Calculated properties

zinc-blende ZnSe (F-43m), interstitial H, charge +1 by r2SCAN (remark: such values missed their lab check, which had only other elements) -> ΔEB(Se 3d) w.r.t. perfect bulk (initial-state approx., 1 atom, 1.5 Å from defect center) 1.26 eV, ΔEB(Zn 2p) w.r.t. perfect bulk (initial-state approx., 1 atom, 2.1 Å from defect center) 1.02 eV, Zn 2p core-electron binding energy shift ΔCEBE referenced to defect-free bulk (initial-state model, mean of 3 atoms at a distance of 3.2 Å from the defect centre) 0.48 eV, ΔEB(Se 3d) w.r.t. perfect bulk (initial-state approx., 1 atom, 3.2 Å from defect center) 0.51 eV, Se 3d core-electron binding energy shift ΔCEBE referenced to defect-free bulk (initial-state model, mean of 2 atoms at a distance of 3.3 Å from the defect centre) 0.51 eV, Se 3d core-electron binding energy shift ΔCEBE referenced to defect-free bulk (initial-state model, mean of 6 atoms at a distance of 4.2 Å from the defect centre) 0.35 eV